We ran HSE06 hybrid DFT on the vacancy–hydrogen complex (V_In–H_i) in ZnGaInO4 (P2/m, #10) (an ordered alloy) and found that its total magnetisation (charge state -1) is 1 μ_B and its total magnetisation (charge state -2) is 0 μ_B. We ran r2SCAN with HSE06 band edges on strontium on the magnesium site (SrMg) in Mg2SrN2 (P-3m1, #164) (in the growth that favours it most) and found that its midgap formation energy is 1.59 eV.